First-principles data

| Formula | Space group | Functional | Remark | Result |
|---|---|---|---|---|
| Tl2TeBr6 | P4/mnc, #128 | r2SCAN+rVV10 | - | ΔE for Br(s) release 0.58 eV atom⁻¹; first-step mass loss due to Br release 31.5 % |
| Mg2ThBr6 | P3m1 | r2SCAN+rVV10 | - | ΔE for Br(s) release 2.47 eV atom⁻¹; first-step mass loss due to Br release 21.0 % |
| Pb2PdBr6 | P2_1/c, #14 | r2SCAN+rVV10 | - | ΔE for Br(s) release 0.60 eV atom⁻¹; first-step mass loss due to Br release 16.0 % |
| CsSnBr3 (cesium tin bromide) | Pna2_1, #33 | r2SCAN+rVV10 | - | ΔE for Br(s) release 1.33 eV atom⁻¹; first-step mass loss due to Br release 24.4 % |
| AcTeBr | Pnma, #62 | r2SCAN+D4 | - | ΔE for Br(s) release 2.94 eV atom⁻¹; first-step mass loss due to Br release 18.4 % |
| RbSnBr3 (rubidium tin bromide) | Pnma, #62 | r2SCAN+rVV10 | the crystal is unstable | ΔE for Br(s) release 1.27 eV atom⁻¹ |
| Mg2ZrBr6 | P3m1 | r2SCAN+rVV10 | the crystal is unstable | ΔE for Br(s) release 1.96 eV atom⁻¹ |
| MgZr2Br6 | P-3m1 | r2SCAN+rVV10 | - | ΔE for Br(s) release 2.14 eV atom⁻¹; first-step mass loss due to Br release 23.3 % |